Computed values

CsRb2InF6 (Pc)
functional: r2SCAN
formation energy: -2.98 eV per atom

gamma-gallium (#63)
functional: r2SCAN
formation energy: 0.08 eV per atom

Ca3Mg2 (#166)
functional: r2SCAN+rVV10
formation energy: -0.04 eV per atom

VFe2Os (#216)
functional: r2SCAN
formation energy: -0.13 eV per atom

Ti5Al8 (#12)
functional: r2SCAN
formation energy: -0.37 eV per atom

NbNiPt (#44)
functional: r2SCAN
formation energy: -0.51 eV per atom

Ru2SiSe4 (#227)
functional: r2SCAN
formation energy: -0.22 eV per atom

KFePdF6 (#62)
functional: r2SCAN+U
formation energy: -2.35 eV per atom

InN3 (#140)
functional: r2SCAN
formation energy: 0.47 eV per atom

Li2CoF4 (#65)
functional: r2SCAN+rVV10
formation energy: -2.71 eV per atom

CdVF4 (#109)
functional: r2SCAN
formation energy: -2.73 eV per atom

CsAuO2 (#51)
functional: r2SCANh
formation energy: -0.78 eV per atom

BaCo2O4 (#4)
functional: r2SCAN+U
formation energy: -1.71 eV per atom

Mn6PtGa (#123)
functional: r2SCAN
formation energy: -0.30 eV per atom

CePt4Al4 (#87)
functional: r2SCAN
formation energy: -1.01 eV per atom

LiMn2VO6 (#146)
functional: r2SCAN+rVV10
formation energy: -2.33 eV per atom